Simulation summary

Crystal; Symmetry; Functional; Result
tetragonal Fe2HoB2; I4/mmm; DFT (r2SCAN); "elastic tensor component C11 285 GPa; elastic tensor component C12 207 GPa; elastic tensor component C13 89.2 GPa; elastic tensor component C33 146 GPa; elastic tensor component C44 135 GPa; elastic tensor component C66 187 GPa"
triclinic GaPTeSe3; P1; r2SCAN+rVV10; "electric field gradient V_zz at Te 69.7 ×10²¹ V/m²; asymmetry parameter η of the Te EFG tensor 0.92"
tetragonal FeTaY; P4/nmm; DFT (r2SCAN); maximum local spin magnetic moment μ_spin within a sphere 1.44 μB
Nb3In; Cmcm; DFT (r2SCAN); "number of electrons in occupied 4d states per Nb atom 4.2; DOS-weighted average of E − E_F over occupied Nb 4d states -1.78 eV; number of electrons in occupied 5s states per In atom 1.0; DOS-weighted average of E − E_F over occupied In 5s states -6.45 eV; number of electrons in occupied 5p states per In atom 2.3; DOS-weighted average of E − E_F over occupied In 5p states -2.55 eV"
tetragonal Pd4LaTe2; P42/mnm; DFT (r2SCAN); "bare conduction-electron plasma energy E_p 2.51 eV; minimum Drude plasma frequency over polarization directions 1.68 eV; lowest plasmon energy 12.60 eV; solar energy absorption of an opaque layer 50 %; luminous transmittance T_lum for a 10 nm thin film 30 %; width of the hyperbolic region 0.03 eV"
double perovskite OsCrSr2O6; R-3; r2SCAN+U; "theoretical volume deformation potential of the minimum direct band gap 0.94 eV; fractional change in magnetic moment per fractional change in volume 0.41; bulk modulus 184 GPa"
cubic LuAgRb2F6; Fm-3m; DFT (r2SCAN); formation energy -3.2 eV/atom
α-trizinc diphosphate; C2/c; DFT (r2SCAN); E(VB) − E(VB−1) 0.00 eV